{"formula": "cubic Y₂O₃", "sg": "Ia-3", "case": "Ca at the Y position paired with N at the O position, in its lowest form at each charge", "xc": "HSE06", "remark": "the supercell may bias an open shell's anisotropy; not checked against measurements", "(+2/+1) charge transition level above the VBM at -1.5% hydrostatic volume change [eV]": 1.991, "(+2/+1) charge transition level above the VBM at +1.5% hydrostatic volume change [eV]": 2.117, "charge transition level ε(+2/+1) relative to the VBM at -2% biaxial strain in the (001) plane, most favorable defect orientation [eV]": 1.844, "charge transition level ε(+2/+1) relative to the VBM at +2% biaxial strain in the (001) plane, most favorable defect orientation [eV]": 2.049, "defect level E(+2/+1) − Ev in the most stable orientation, uniaxially stressed along [110] to -1% strain [eV]": 2.010, "defect level E(+2/+1) − Ev in the most stable orientation, uniaxially stressed along [110] to +1% strain [eV]": 2.047}
{"formula": "zinc-blende GaAs", "sg": "F-43m", "case": "Ta on Ga's site, in its lowest form at each charge", "xc": "HSE06", "(+1/0) charge transition level above the VBM at -1.5% hydrostatic volume change [eV]": 0.559, "(+1/0) charge transition level above the VBM at +1.5% hydrostatic volume change [eV]": 0.573, "charge transition level ε(+1/0) relative to the VBM at -2% biaxial strain in the (001) plane, most favorable defect orientation [eV]": 0.521, "charge transition level ε(+1/0) relative to the VBM at +2% biaxial strain in the (001) plane, most favorable defect orientation [eV]": 0.475, "defect level E(+1/0) − Ev in the most stable orientation, uniaxially stressed along [110] to -1% strain [eV]": 0.516, "defect level E(+1/0) − Ev in the most stable orientation, uniaxially stressed along [110] to +1% strain [eV]": 0.542}
{"formula": "baddeleyite (ZrO₂)", "case": "Ga at the Zr position paired with the O vacancy, in its lowest form at each charge", "xc": "HSE06", "remark": "the supercell may bias an open shell's anisotropy; not checked against measurements", "(+2/+1) charge transition level above the VBM at -1.5% hydrostatic volume change [eV]": 0.451, "(+2/+1) charge transition level above the VBM at +1.5% hydrostatic volume change [eV]": 0.525, "defect level E(+2/+1) − Ev, (001) biaxial strain of -2% [eV]": 0.424, "defect level E(+2/+1) − Ev, (001) biaxial strain of +2% [eV]": 0.600, "ε(+2/+1) − E_VBM under [100] uniaxial stress at -1% strain [eV]": 0.478, "ε(+2/+1) − E_VBM under [100] uniaxial stress at +1% strain [eV]": 0.480}
{"formula": "wurtzite AlN", "sg": "P63mc", "case": "Be on Al's site next to Si on Al's site, in its lowest form at each charge", "xc": "HSE06", "remark": "its two charges lie on unlike sites or axes; not checked against measurements", "(+1/0) charge transition level above the VBM at -1.5% hydrostatic volume change [eV]": 0.391, "(+1/0) charge transition level above the VBM at +1.5% hydrostatic volume change [eV]": 0.502, "defect level E(+1/0) − Ev, (001) biaxial strain of -2% [eV]": 0.585, "defect level E(+1/0) − Ev, (001) biaxial strain of +2% [eV]": 0.270, "defect level E(+1/0) − Ev in the most stable orientation, uniaxially stressed along [100] to -1% strain [eV]": 0.470, "defect level E(+1/0) − Ev in the most stable orientation, uniaxially stressed along [100] to +1% strain [eV]": 0.409}
{"formula": "θ-Al2O3", "sg": "C2/m", "case": "F on O's site next to Mg on Al's site, in its lowest form at each charge", "xc": "HSE06", "remark": "its two charges lie on unlike sites or axes; not checked against measurements", "(0/-2) charge transition level above the VBM at -1.5% hydrostatic volume change [eV]": 6.473, "(0/-2) charge transition level above the VBM at +1.5% hydrostatic volume change [eV]": 6.388, "defect level E(0/-2) − Ev, (001) biaxial strain of -2% [eV]": 6.438, "ε(0/-2) − E_VBM under [100] uniaxial stress at -1% strain [eV]": 6.430, "ε(0/-2) − E_VBM under [100] uniaxial stress at +1% strain [eV]": 6.432}
{"formula": "HfO2", "sg": "Pca21", "case": "N on O's site next to Sc on Hf's site, in its lowest form at each charge", "xc": "HSE06", "remark": "the supercell may bias an open shell's anisotropy; not checked against measurements", "(+3/+2) charge transition level above the VBM at -1.5% hydrostatic volume change [eV]": 1.436, "(+3/+2) charge transition level above the VBM at +1.5% hydrostatic volume change [eV]": 1.588, "defect level E(+3/+2) − Ev, (001) biaxial strain of -2% [eV]": 1.361, "defect level E(+3/+2) − Ev, (001) biaxial strain of +2% [eV]": 1.657, "ε(+3/+2) − E_VBM under [100] uniaxial stress at -1% strain [eV]": 1.443, "ε(+3/+2) − E_VBM under [100] uniaxial stress at +1% strain [eV]": 1.574}
{"formula": "4H-SiC", "sg": "P63mc", "case": "P on Si's site next to vanadium (V, which isn't a vacancy) on Si's site, in its lowest form at each charge", "xc": "HSE06", "remark": "not checked against measurements", "(+1/0) charge transition level above the VBM at -1.5% hydrostatic volume change [eV]": 1.564, "(+1/0) charge transition level above the VBM at +1.5% hydrostatic volume change [eV]": 1.466, "defect level E(+1/0) − Ev, (001) biaxial strain of -2% [eV]": 1.560, "defect level E(+1/0) − Ev, (001) biaxial strain of +2% [eV]": 1.302, "defect level E(+1/0) − Ev in the most stable orientation, uniaxially stressed along [100] to -1% strain [eV]": 1.474, "defect level E(+1/0) − Ev in the most stable orientation, uniaxially stressed along [100] to +1% strain [eV]": 1.461}
{"formula": "ZnTe", "sg": "F-43m", "case": "P at the Te position paired with the Zn vacancy, in its lowest form at each charge", "xc": "HSE06", "remark": "the pair may not be bound; not checked against measurements", "(-1/-2) charge transition level above the VBM at -1.5% hydrostatic volume change [eV]": 0.655, "(-1/-2) charge transition level above the VBM at +1.5% hydrostatic volume change [eV]": 0.776, "charge transition level ε(-1/-2) relative to the VBM at -2% biaxial strain in the (001) plane, most favorable defect orientation [eV]": 0.739, "charge transition level ε(-1/-2) relative to the VBM at +2% biaxial strain in the (001) plane, most favorable defect orientation [eV]": 0.767, "defect level E(-1/-2) − Ev in the most stable orientation, uniaxially stressed along [110] to -1% strain [eV]": 0.709, "defect level E(-1/-2) − Ev in the most stable orientation, uniaxially stressed along [110] to +1% strain [eV]": 0.739}